{"compound": "clean InN(10-10)", "system": "reaction N2H4(g) → NH2* + NH2* (dissociative adsorption; NH2 goes to the N atom and NH2 to the In atom) at two top atoms that face each other across a trough (bare In and bare N), 1.61 nm² cell", "method": "r2SCAN+rVV10", "d_N-N (new bond, final state) [angstrom]": 1.46, "d(N-In) of the new bond, product [angstrom]": 2.29}